Ar–Hf pair (neutral atoms, isolated), zero of energy at infinitely separated atoms, lowest electronic state obtained / scalar-relativistic Hartree-Fock (remark: not checked against measurements; lacks spin-orbit coupling, which matters here) / pair interaction energy at an interatomic distance of 1 Å 147.0 eV / pair interaction energy at an interatomic distance of 1.1 Å 99.05 eV / pair interaction energy at an interatomic distance of 1.2 Å 68.32 eV / pair interaction energy at an interatomic distance of 1.3 Å 47.60 eV / pair interaction energy at an interatomic distance of 1.4 Å 33.59 eV / pair interaction energy at an interatomic distance of 1.5 Å 23.77 eV